We ran HSE06+D3(BJ) on a neutral missing Te atom (site 2 of 4) in Hf₂ZrSe₂Te₄ (#156) (36-atom cell, chemical potentials of the pure elements) (remark: doubtful: it includes the strain energy of another functional's geometry) and found that its ΔEf is 4.03 eV.